Computed values

Task: estimate the DFT-PBEsol result for YCo2Ir3 in Cmmm (remark: doubtful: the cell and its end members may not have kept one structure).
Answer: formation energy referenced to the P6/mmm phases of YCo5 and YIr5 -44.26 meV per atom